Computed values

1. tungsten(VI) oxide (Ima2): HSE06 theoretical VBM–CBM gap 3.0 eV; vs expt.: WO3 (P21/c): band gap 2.7 eV (n-type)
2. Ba<sub>2</sub>PbZrO<sub>6</sub> (P4/mbm), start: r²SCAN: GW (G₀W₀@r2SCAN) theoretical VBM–CBM gap 2.1 eV
3. Li<sub>4</sub>ZnO<sub>3</sub> (I-4m2): DD-RSH-CAM with spin-orbit coupling theoretical VBM–CBM gap 6.9 eV
4. cubic double perovskite Ba<sub>2</sub>LuBiO<sub>6</sub>: HSE06 theoretical VBM–CBM gap 3.6 eV